formula; symmetry; case; functional; remark; result
Na3AsS4; I-43m, No. 217; (001)-oriented surface, 10.5 Å film; PBEsol; -; surface energy σ 0.30 J/m^2
WMoS2Se2; Cm; -; LDA; -; hole effective mass mh* harmonically averaged over directions 0.834 m0
GdRuPdSi2 (gadolinium ruthenium palladium silicide); I-4m2, No. 119; -; SevenNet-l3i5 (machine-learned potential); -; mean atomic volume 17.1 A^3/atom
LaBiO2I2; -; Sn substituting for Bi in a sheet, 1 in 4; PBEsol; doubtful; work function φ 6.38 eV
AlBN2; R3m; (11-20) surface, 4.3 Å film; PET-OMat-S (machine-learned potential); -; surface energy σ 1.58 J/m^2
Sr3CrN3 (strontium chromium nitride); P6_3/m, No. 176; iron-on-chromium substitution, 1 in 4; r2SCAN; -; "a-axis length 7.747 Å; unit-cell parameter c 5.240 Å; average distance from the impurity site to the 3 nearest atoms 1.765 Å; change in average atomic volume -0.795 %"
NbWSe4 (niobium tungsten selenide); P-3m1, No. 164; arsenic-on-selenium substitution (site 4 of 4), 1 in 24; PBE+D3(BJ); -; "a-axis length 3.341 Å; unit-cell parameter c 25.27 Å; average distance from the impurity site to the 3 nearest atoms 2.587 Å; change in average atomic volume -0.453 %"
CdHgSTe; P3m1, No. 156; (11-20)-oriented surface, 6.6 Å film; PBEsol; -; electron affinity χ 4.22 eV
CrFeB2 (chromium iron boride); Pmc2_1, No. 26; (010)-oriented surface, 12.2 Å film; PBEsol; -; work function φ 4.61 eV
NbW2MoSe8 (niobium tungsten molybdenum selenide); Pmm2, No. 25; sulfur-on-selenium substitution (site 1 of 4), 1 in 16; MACE-MPA-0 (machine-learned potential); doubtful: it includes the strain energy of another functional's geometry; energy of substitution -0.26 eV
LiGaSe2 (lithium gallium selenide); R3m, No. 160; (11-20)-oriented surface, 10.1 Å film; LDA; -; electron affinity χ 4.93 eV
Sc2AlGaSiO8; Cm; -; r2SCAN; -; computed energy band gap 4.24 eV